Simulation summary

a-WO<sub>3</sub> with 4.1 OH/nm² (W native oxide model), reaction O-H* + Ru(EtCp)2 → O-Ru(EtCp)* + EtCpH (Ru(EtCp)2 = bis(ethylcyclopentadienyl)ruthenium) at a full inhibitor layer of acetic acid (bound by AcOH + OH* → C2H3O2* + H2O; 3.4 per nm²), supercell area of 1.46 nm² by r²SCAN+rVV10 (remark: not checked against measurements; one patch of a glass that a learned potential made) -> reaction energy (from the separated reactants to the adsorbed products) 0.46 eV, reaction energy (from the separated reactants to the separated products) 0.73 eV
polar orthorhombic HfO<sub>2</sub> (Pca2<sub>1</sub>), H in an interstitial position, charge 0, spin 1/2, about C1 symmetry, nucleus: Hf with 7 O at 2.08 to 2.25 Å and 1 H at 2.54 Å, 2.54 Å from the atom with the most spin by PBEsol on HSE06 geometries (remark: this charge is never the stable one; the electron may be partly the host's own) -> net spin on the atom (in its Voronoi cell) 0.166 electrons
t-phase (P42/nmc) ZrO<sub>2</sub> with Al and Si dopants on 6.25% and 3.12% of the cation sites and compensating vacancies on 1.56% of the O sublattice, unstressed, disorder represented by a single Zr<sub>29</sub>Al<sub>2</sub>SiO<sub>63</sub> quasirandom cell by r²SCAN+rVV10 (remark: the tetragonal cell is distorted, and is tetragonal only on average; the cell is held, and may deform if free) -> effective polar phonon frequency 250 cm-1
tetragonal rutile SnO<sub>2</sub>, vacant O site, charge 0, atom: O with 3 Sn at 2.07 to 2.08 Å, 2.9 Å from the defect by r²SCAN ΔSCF (remark: such values missed their lab check) -> core-level O 1s binding-energy shift (relative to the perfect crystal) -0.05 eV, initial-state part of the O 1s shift (relative to the perfect crystal) 0.17 eV, final-state (screening) part of the O 1s shift (relative to the perfect crystal) -0.22 eV